Calculated properties

r2SCAN meta-GGA run on cubic Zn3BaP3 (Pm-3n) finished: heat of formation = -0.63 eV atom⁻¹
r²SCAN shifted to the HSE06 gap run on monoclinic BeAcBrF4 (C2/m) finished: optical absorption edge at 1 μm⁻¹ (direct transitions only) = 5.89 eV, computed absorption onset relative to the band gap = 0.60 eV, optical absorption edge at 10 μm⁻¹ (direct transitions only) = 6.94 eV, direct contribution to the absorption coefficient at 589 nm = 0.00 per μm, maximum theoretical PV efficiency for a 0.5-micrometer-thick absorber (direct absorption only) = 0.0 %